Computed values

Ga2AlN3 [Imm2]
functional: DFT (r2SCAN)
V/N: 11 Å^3/atom

V2O3(SO4)2 [C2/c]
functional: r²SCAN+rVV10
D_calc: 3.17 g/cc
atomization energy per atom: 5.05 eV atom⁻¹

Zn2PI [I-42d]
functional: hybrid DFT (HSE06)
theoretical E_gap: 2.9 eV

CdF2 [P42/mnm]
functional: r²SCAN0
theoretical E_gap: 6.2 eV
lab value: CdF2 (cubic fluorite, Fm-3m): band gap 8.0 eV

LuWO4 [P-1]
functional: r²SCAN+U+rVV10
bulk modulus K: 167 GPa

K2PbIn2O6 [C2/m]
functional: derived from AMSET without the carriers' screening of phonons (r²SCAN's bands fitted to HSE06's, with spin-orbit coupling), and from the phonons' Boltzmann equation (r²SCAN)
dimensionless figure of merit at 900 K, optimised over electron concentration, with the phonon thermal conductivity scaled from 300 K: 0.1103

Ba3W2O9 [C2/c], gap: HSE06, wavelength: 589, thickness: 500
functional: r²SCAN with independent particles and HSE06's gap
spread of the absorption onset energy E_onset between polarisations: 0.36 eV
α(589 nm): 0.00 per μm
theoretical maximum solar cell efficiency for a film 500 nm thick: 0.0 %
IPA optical dielectric constant: 4.44
Abbe number: 29.2

half-Heusler ErNiBi [F-43m]
functional: hybrid DFT (HSE06)
remark: 4f levels left out
theoretical E_gap: 0.3 eV

Mg2HgCdSe4 [I-4]
functional: r²SCAN+rVV10
V/N: 27 Å^3/atom

epsilon-Fe2N-type ditungsten carbide
functional: DFT (r2SCAN)
principal plasma energy ratio ħω_p,mid/ħω_p,max: 0.97
flat-surface absorptance averaged over the solar spectrum: 39 %
daylight transmittance at a film thickness of 10 nm: 22 %
−ε_1/ε_2 at 633 nm: 0.00
spectral reflectance at 633 nm: 52 %
reflectance difference between polarizations at 633 nm: 1 points

HfZr2N4 [Pnma]
functional: DFT (r2SCAN)
ΔE_f: -1.8 eV atom⁻¹

La4GeTe3 [Pm-3m]
functional: r²SCAN+rVV10
principal plasma energy ratio ħω_p,mid/ħω_p,max: 1
flat-surface absorptance averaged over the solar spectrum: 62 %
daylight transmittance at a film thickness of 200 nm: 0.00 %
−ε_1/ε_2 at 555 nm: 0.00
spectral reflectance at 555 nm: 33 %
reflectance difference between polarizations at 555 nm: 0 points

Bi2ZnO5 [Pbca]
functional: Meep, on r²SCAN with the gap of HSE06
polarization extinction ratio (PER) of the wire grid at 365 nm: 8.9 dB
optical transmission through the wire-grid polarizer (WGP) at 365 nm: 77 %

Sc6AsS5 [C2/m], (10-1) face
functional: DFT (r2SCAN)
work function Φ: 2.8 eV

PbTe3 [P21/m]
functional: r²SCAN+rVV10
bulk modulus K: 22 GPa

PdCrO2 delafossite, temperature: 1600
functional: PET-OMat, by classical dynamics at 300 K
α_L(300 K) from MD with a universal MLIP: 9.7 ppm/K